InGaZnO₄ in the amorphous state, O atom (bonded to 1 In, 1 Ga and 1 Zn; 1.59 Å from the defect) at an O vacancy holding two H (charge +2; as one H on metal and a hydroxyl; the missing O was bonded to 3 In and 1 Zn; nearest metals Zn at 1.7 Å, In at 2.2 Å, In at 2.3 Å, In at 2.5 Å and Zn at 3.0 Å)
functional: DFT-r2SCAN
remark: not checked against measurements; a learned potential made the glass; without the cell's charged background, about 0.2 eV higher per unit of positive charge; with the core hole its sign may differ
initial-state O 1s binding-energy shift (relative to its element's mean in the defect-free film): 0.00 eV
initial-state O 1s binding-energy shift (relative to the same atom without the defect): 0.30 eV